DFT results

BiCd₂BF₄ [C2, monoclinic] (wavelength: 580, thickness: 600, diameter: 10, bias: 0.5, gap: HSE06, bands: semilocal) was studied in AMSET (on r2SCAN's bands) (remark: without piezoelectric scattering), where its mobility of electrons in the photodiode equals 50.9 cm²/(V s) and its mobility of holes in the photodiode equals 0.6 cm²/(V s).
Within AMSET (on r2SCAN's bands), PbBi₁₂O₂₀ [I23, cubic] (wavelength: 248, thickness: 2000, diameter: 50, bias: 3, gap: HSE06, bands: semilocal) is found to have a mobility of electrons in the photodiode of 2.2 cm²/(V s) and a mobility of holes in the photodiode of 7.7 cm²/(V s).
α-ZrMo₂O₈ (wavelength: 213, thickness: 1000, diameter: 30, bias: 2, gap: HSE06, bands: semilocal) was studied in AMSET (on r2SCAN's bands), where its mobility of electrons in the photodiode equals 22.6 cm²/(V s) and its mobility of holes in the photodiode equals 2.6 cm²/(V s).
rock-salt BaO [Fm3̄m, cubic] (wavelength: 248, thickness: 2000, diameter: 80, bias: 5, gap: HSE06, bands: semilocal, permittivity: 34) was studied in AMSET (on r2SCAN's bands) (remark: with an input set by hand), where its mobility of electrons in the photodiode equals 28.9 cm²/(V s) and its mobility of holes in the photodiode equals 8.3 cm²/(V s).